First-principles data

- BeSiP2 (space group I-42d): r2SCAN shifted to the HSE06 gap calculated absorption onset relative to the band gap 1.29 eV, threshold energy for direct absorption of 10 per micrometer 4.02 eV, direct contribution to the absorption coefficient at 589 nm 0.00 per μm, ideal solar cell efficiency for a 0.5 μm thick absorber with direct absorption only 1.8 %
- RbNpSe2 (space group R-3m): r2SCAN+rVV10 shifted to the HSE06 gap calculated absorption onset relative to the band gap 0.29 eV, threshold energy for direct absorption of 10 per micrometer 1.99 eV, ideal solar cell efficiency for a 0.5 μm thick absorber with direct absorption only 23.0 %
- VO3 (space group C2/m): r2SCAN+rVV10 shifted to the HSE06 gap calculated absorption onset relative to the band gap 1.67 eV, threshold energy for direct absorption of 10 per micrometer 4.32 eV, direct contribution to the absorption coefficient at 589 nm 0.63 per μm, ideal solar cell efficiency for a 0.5 μm thick absorber with direct absorption only 6.4 %
- alpha-Fe2O5P: r2SCAN+U shifted to the HSE06 gap calculated absorption onset relative to the band gap 0.04 eV, threshold energy for direct absorption of 10 per micrometer 2.98 eV, direct contribution to the absorption coefficient at 589 nm 5.6 per μm, ideal solar cell efficiency for a 0.5 μm thick absorber with direct absorption only 16.8 %
- OsCoBaO6 (space group P312): r2SCAN+U shifted to the HSE06 gap calculated absorption onset relative to the band gap 0.15 eV, threshold energy for direct absorption of 10 per micrometer 2.78 eV, direct contribution to the absorption coefficient at 589 nm 2.9 per μm, ideal solar cell efficiency for a 0.5 μm thick absorber with direct absorption only 19.6 %
- Rb2Co2PdS4 (space group C2/m): r2SCAN shifted to the HSE06 gap calculated absorption onset relative to the band gap 0.22 eV, threshold energy for direct absorption of 10 per micrometer 2.52 eV, direct contribution to the absorption coefficient at 589 nm 0.061 per μm, ideal solar cell efficiency for a 0.5 μm thick absorber with direct absorption only 15.9 %
- IrInCa2O6 (space group P21/c): r2SCAN shifted to the HSE06 gap calculated absorption onset relative to the band gap 0.04 eV, threshold energy for direct absorption of 10 per micrometer 1.52 eV, direct contribution to the absorption coefficient at 589 nm 11 per μm, ideal solar cell efficiency for a 0.5 μm thick absorber with direct absorption only 29.9 %
- γ-GeSe (space group P63mc): r2SCAN+rVV10 shifted to the HSE06 gap calculated absorption onset relative to the band gap 0.61 eV, threshold energy for direct absorption of 10 per micrometer 1.27 eV, direct contribution to the absorption coefficient at 589 nm 31 per μm, ideal solar cell efficiency for a 0.5 μm thick absorber with direct absorption only 1.4 %